| formula | space group | system | method | remark | result |
|---|---|---|---|---|---|
| initially bare Ni(110), after adsorbing 2.9 H per nm² | - | 0.68 nm² cell | rev-vdW-DF2//r2SCAN+rVV10 | its electronic state is in doubt; r2SCAN+rVV10 missed its lab check on level shifts | surface work function 4.81 eV; ΔΦ relative to the unmodified surface 0.02 eV |
| Fe grown pseudomorphically on Co(0001) | - | 2 monolayers | r2SCAN+rVV10 | - | surface work function 5.28 eV; min. distance, first deposited layer to substrate cobalt atoms 2.48 Å; q_Bader per atom (first layer) 0.07 e; magnitude of the Hirshfeld spin population N↑ − N↓ per atom in the top layer 2.78 μ_B; E_d − E_F of the surface layer -1.07 eV |
| RhSi | Pnma | freestanding (001) thin film (t = 0.64 nm), 8 atomic layers, both faces Si-terminated and cut 0.93 Å above the next Rh layer | PBEsol on rescaled r2SCAN geometries | this method missed its lab check on elements' work functions | Φ 4.88 eV |
| CoSi2 | Fm-3m | unsupported Ø 0.85 nm nanowire with [100] axial orientation, made, 24 atoms per repeat, as Co8Si16 | RPBE on rescaled r2SCAN geometries | this method missed its lab check on elements' work functions | Φ 4.55 eV |
| bare (110) face of tungsten | - | full inhibitor layer of pyrrole (bound by pyrrole → C4H4N* + ½ H2), 1.48 nm² cell, 4.7 molecules per nm² | r2SCAN+rVV10 | the full layer is unfavourable at 200 °C and 100 Pa | work function (WF) 3.49 eV |
| Cl adlayer on the Mo(110) surface | - | 1.12 nm² cell | rev-vdW-DF2 | - | surface work function at 7.1 adsorbates/nm² 4.63 eV; average Bader charge per adsorbate at a coverage of 7.1 nm⁻² -0.57 e; surface work function at 8.0 adsorbates/nm² 4.59 eV; average Bader charge per adsorbate at a coverage of 8.0 nm⁻² -0.56 e; surface work function at 8.9 adsorbates/nm² 4.63 eV; average Bader charge per adsorbate at a coverage of 8.9 nm⁻² -0.55 e |
| Cu grown pseudomorphically on Pt(100) | - | 2 monolayers | r2SCAN+rVV10 | the program warned about an electronic state | surface work function 4.58 eV; min. distance, first deposited layer to substrate platinum atoms 2.63 Å; q_Bader per atom (first layer) 0.20 e; magnitude of the Hirshfeld spin population N↑ − N↓ per atom in the top layer 0.00 μ_B; E_d − E_F of the surface layer -2.13 eV |
| one Mg atom on substrate-free monolayer 1H-TaS2 with an isolated O_S point defect in the top S sublayer | - | where it lands from above, in a periodic sheet of 48 atoms | rev-vdW-DF2 | - | work function on the side with the atom 5.23 eV |
| Ru(0001) slab with a CH3O adsorbate layer | - | 1.02 nm² cell | rev-vdW-DF2 | - | surface work function at 11.8 adsorbates/nm² 3.48 eV; average Bader charge per adsorbate at a coverage of 11.8 nm⁻² -0.50 e |
| RuAl | Pm-3m | free-standing 0.42 nm thick (110) film, 2 atomic layers | r²SCAN | this method missed its lab check on elements' work functions | Φ 4.60 eV |
| chlorine adatom layer on the Al3Sc(111) surface exposing both aluminum and scandium | - | 1.16 nm² cell | rev-vdW-DF2 | - | surface work function at 0.9 adsorbates/nm² 4.53 eV; average Bader charge per adsorbate at a coverage of 0.9 nm⁻² -0.81 e; surface work function at 3.4 adsorbates/nm² 4.78 eV; average Bader charge per adsorbate at a coverage of 3.4 nm⁻² -0.81 e; surface work function at 5.2 adsorbates/nm² 4.97 eV; average Bader charge per adsorbate at a coverage of 5.2 nm⁻² -0.79 e |
| rearranged form of bare C54-TiSi2(001), after adsorbing 23.0 H per nm² | - | 1.57 nm² cell | RPBE//r2SCAN+rVV10 | a rebuilt layer, which a real surface needn't reach | surface work function 4.00 eV; ΔΦ relative to the unmodified surface -0.30 eV |
| MoSi2 | I4/mmm | freestanding (001) thin film (t = 0.78 nm), 6 atomic layers, both faces Si-terminated and cut 1.29 Å above the next Mo layer, with 9.7 Cl atoms/nm² adsorbed in an ordered layer on the top face | RPBE on rescaled r2SCAN geometries | this method missed its lab check on elements' work functions | average work function of the top and bottom surfaces 4.75 eV |
| an adlayer of atomic Br on Si-terminated tetragonal WSi2(112) | - | 1.24 nm² cell | rev-vdW-DF2 | the surface itself rearranges | surface work function at 5.6 adsorbates/nm² 5.41 eV; average Bader charge per adsorbate at a coverage of 5.6 nm⁻² -0.60 e; surface work function at 6.4 adsorbates/nm² 5.37 eV; average Bader charge per adsorbate at a coverage of 6.4 nm⁻² -0.58 e; surface work function at 8.0 adsorbates/nm² 5.35 eV; average Bader charge per adsorbate at a coverage of 8.0 nm⁻² -0.57 e |
| pseudomorphic V on Pt(100) | - | 3 monolayers | r2SCAN+rVV10 | - | surface work function 3.63 eV; min. distance, first deposited layer to substrate platinum atoms 2.60 Å; q_Bader per atom (first layer) 0.56 e; magnitude of the Hirshfeld spin population N↑ − N↓ per atom in the top layer 1.60 μ_B; E_d − E_F of the surface layer 0.73 eV |
| CuAl2 | I4/mcm | freestanding (100) thin film (t = 2.9 nm), 29 atomic layers, both faces Al-terminated and cut 1.09 Å above the next Al layer | PBEsol on rescaled r2SCAN geometries | this method missed its lab check on elements' work functions | Φ 4.50 eV |
| Cu | Fm-3m | free-standing 0.76 nm thick (110) film, 6 atomic layers | PBEsol on rescaled r2SCAN geometries | this method missed its lab check on elements' work functions | Φ 4.55 eV |
| Rh | Fm-3m | freestanding (100) thin film (t = 1.14 nm), 6 atomic layers, with 6.9 F atoms/nm² adsorbed in an ordered layer on the top face | PBEsol on rescaled r2SCAN geometries | this method missed its lab check on elements' work functions | average work function of the top and bottom surfaces 5.80 eV |
| Pt | Fm-3m | free-standing 1.36 nm thick (111) film, 6 atomic layers | r2SCAN on rescaled PBEsol geometries | this method missed its lab check on elements' work functions | Φ 5.78 eV |
| CH3O overlayer on TiN(100) with both N and Ti exposed | - | 1.07 nm² cell | rev-vdW-DF2 | - | surface work function at 5.6 adsorbates/nm² 3.53 eV; average Bader charge per adsorbate at a coverage of 5.6 nm⁻² -0.52 e; surface work function at 6.5 adsorbates/nm² 3.52 eV; average Bader charge per adsorbate at a coverage of 6.5 nm⁻² -0.52 e; surface work function at 8.4 adsorbates/nm² 3.25 eV; average Bader charge per adsorbate at a coverage of 8.4 nm⁻² -0.51 e |
| NiAl(110) surface carrying 1.1 adsorbed nitrogen atoms per nm², with no adsorbates beforehand | - | 0.92 nm² cell | rev-vdW-DF2//r2SCAN+rVV10 | r2SCAN+rVV10 missed its lab check on level shifts | surface work function 4.80 eV; ΔΦ relative to the unmodified surface -0.09 eV |
| Al(100) at zero adsorbate coverage | - | 1.27 nm² cell | RPBE//r2SCAN+rVV10 | - | surface work function 4.24 eV |
| Ni/Si-terminated NiSi(010) surface with an adsorbed CHC layer (lattice constants b < a < c) | - | 1.16 nm² cell | rev-vdW-DF2 | the surface itself rearranges | surface work function at 6.1 adsorbates/nm² 4.12 eV; average Bader charge per adsorbate at a coverage of 6.1 nm⁻² -1.62 e; surface work function at 6.9 adsorbates/nm² 4.03 eV; average Bader charge per adsorbate at a coverage of 6.9 nm⁻² -1.59 e; surface work function at 8.7 adsorbates/nm² 3.88 eV; average Bader charge per adsorbate at a coverage of 8.7 nm⁻² -1.39 e |
| coherently strained Ru film on a WS2 monolayer | - | 2 monolayers | r2SCAN+rVV10 | - | surface work function 4.53 eV; min. distance, first deposited layer to substrate sulfur atoms 2.44 Å; q_Bader per atom (first layer) 0.12 e; magnitude of the Hirshfeld spin population N↑ − N↓ per atom in the top layer 1.65 μ_B; E_d − E_F of the surface layer -1.36 eV |